a Σ3(111) grain boundary in Mo with S for its roomy atom | r2SCAN | grain boundary segregation energy per defect -2.59 eV | grain boundary energy -0.34 J m-2 | excess volume ΔV/A 0.942 Å
Σ5 twist (100) grain boundary in Cu with S in hole 3 and C for its roomy atom and its tight atom taken out | r2SCAN | grain boundary segregation energy per defect -0.38 eV | excess volume ΔV/A 1.12 Å
a Σ13(510) grain boundary in Mo with C in hole 1 | r2SCAN | grain boundary segregation energy per defect -2.39 eV | grain boundary energy 0.44 J m-2 | excess volume ΔV/A 0.334 Å | RA product 0.856 fΩ m²
Σ13(320) grain boundary in Ir with substitutional Cl at the loose site | r2SCAN (on a learned potential's structure, coarse mesh) | grain boundary segregation energy per defect -3.37 eV
Cu Σ5(210) GB + C_i (site 1) + C_i (site 2) | r2SCAN | grain boundary segregation energy per defect -1.34 eV | grain boundary energy -1.99 J m-2 | excess volume ΔV/A 1.19 Å
Σ13(134) Mo grain boundary with a vacant tight Mo site, co-doped with O in interstitial position 3 and C on the open Mo site | r2SCAN | grain boundary segregation energy per defect -1.21 eV | grain boundary energy 1.58 J m-2 | excess volume ΔV/A 1.55 Å | RA product 1.299 fΩ m²
(10-15) grain boundary in ruthenium where C occupies void 1 and O replaces the host atom at the compressed site | r2SCAN (on a learned potential's structure, mesh ang: 32) | grain boundary segregation energy per defect -1.69 eV
a Σ3(112) grain boundary in W with Si for its roomy atom | r2SCAN (on a learned potential's structure, grain ang: 18, mesh ang: 48, relaxed ang: 12) | grain boundary segregation energy per defect -0.35 eV